DFT results

At the rev-vdW-DF2 level, hydrogen interstitial in the subsurface region of Nb(110) (energetically most favourable site 2.15–4.3 Å into the slab, at 1.6 H atoms per square nanometre) shows a height of H above the clean surface's top atoms of -3.97 Å, a distance from H to the nearest Nb of 1.91 Å and a Bader charge of H of -0.62 e.